Computed values

rSCAN predicts that half-Heusler CdCuSb has a density of states within about 0.2 eV of the Fermi level of 0.283 states/eV per atom and a mean Fermi velocity of 8.447 10⁵ m/s.

LDA gives CoZnZr [Cmcm, no. 63] a density of states within about 0.2 eV of the Fermi level of 0.589 states/eV per atom.

r2SCAN gives Nb2WMo [C2/m] a density of states within about 0.2 eV of the Fermi level of 0.645 states/eV per atom, a mean Fermi velocity of 7.020 10⁵ m/s, a Drude plasma energy (mean over directions) of 8.019 eV and a resistivity times mean free path, ρλ (mean over directions) of 6.717 10⁻¹⁶ Ω m².

r2SCAN gives Ga2IrSc [Cmcm, no. 63] (at 6 GPa) a density of states within about 0.2 eV of the Fermi level of 0.537 states/eV per atom.

BEEF-vdW gives Zr2AlC MAX phase [P63/mmc] a density of states within about 0.2 eV of the Fermi level of 0.338 states/eV per atom.

PBEsol gives In4AlN2Sb3 [R3m] a density of states within about 0.2 eV of the Fermi level of 0.280 states/eV per atom.

r2SCAN gives La2N [P-3m1] a density of states within about 0.2 eV of the Fermi level of 0.808 states/eV per atom, a mean Fermi velocity of 3.569 10⁵ m/s, a Drude plasma energy (mean over directions) of 3.559 eV, a Drude plasma energy (in the basal plane) of 3.909 eV, a Drude plasma energy (along c) of 2.727 eV and a resistivity times mean free path, ρλ (mean over directions) of 16.80 10⁻¹⁶ Ω m².

optB86b-vdW predicts that AtO2Sb [Cmcm, no. 63] (+2% biaxial strain in the (001) plane, other dimensions held) (remark: doubtful) has a density of states within about 0.2 eV of the Fermi level of 0.435 states/eV per atom.

PBEsol predicts that BaBiNiO6 [P312, no. 149] has a density of states within about 0.2 eV of the Fermi level of 0.924 states/eV per atom, a spin polarisation near the Fermi level of -78.33 %, a shear modulus (Hill average) of 22.28 GPa, a Young's modulus (Hill average) of 61.57 GPa, an elastic constant C11 of 143.7 GPa and an elastic constant C12 of 109.6 GPa.

rVV10 predicts that GeSbSe3 [R3m, no. 160] (on the lattice of GeSbTe3) has a density of states within about 0.2 eV of the Fermi level of 0.982 states/eV per atom.

LAK gives LaP2Sc [R-3m, no. 166] a density of states within about 0.2 eV of the Fermi level of 0.054 states/eV per atom.

HISS predicts that AlV6Zn [Amm2, no. 38] has a density of states within about 0.2 eV of the Fermi level of 0.602 states/eV per atom.

rev-vdW-DF2 predicts that CaPd2Zr2 [I4/mmm, no. 139] has a density of states within about 0.2 eV of the Fermi level of 0.641 states/eV per atom.

HSE06 gives Ga3LaSc2 [P4/mmm, no. 123] (+1.6% biaxial strain in the (001) plane, other dimensions held) a density of states within about 0.2 eV of the Fermi level of 0.382 states/eV per atom, an energy relative to the unstrained cell of 5.407 meV/atom and a mean in-plane stress, positive in tension of 2.390 GPa.

r2SCAN-L predicts that B2CLaRh2 [I4/mmm, no. 139] has a density of states within about 0.2 eV of the Fermi level of 0.365 states/eV per atom.

HSEsol+SOC predicts that Ga2NSb [Pmc21] (at 2 GPa) has a density of states within about 0.2 eV of the Fermi level of 0.118 states/eV per atom.